compound & system & functional & remark & electron affinity [eV] \\
\hline
BSe & 2D slab, 2L, θ = 180°, Se atop B & HSE06+D3 & - & 2.78 \\
CrSCl & 2D slab & r2SCAN+rVV10+SOC & doubtful & 4.90 \\